Computed values

GFN1-xTB (tight binding) gives GaO (space group Imm2) (-0.5% uniaxial strain along [010]) a strain energy of 0.116 meV/atom and a σ (uniaxial, tension positive) of -0.447 GPa.

r2SCAN meta-GGA predicts that BaTaNbO6 (space group Cm) has an average high-frequency dielectric constant of 3.775 and a long-wavelength refractive index n_∞ averaged over polarisation directions of 1.943.

MACE-MPA-0 (machine-learned potential) gives MgLaPt (space group P4/nmm) an atomic volume of 23.6 Å³/atom.

DFT (PBEsol) gives Cs₂AgCl₇ (space group I4/mmm) (+1.6% uniaxial strain along [001]) a strain energy of 0.794 meV/atom and a σ (uniaxial, tension positive) of 0.516 GPa.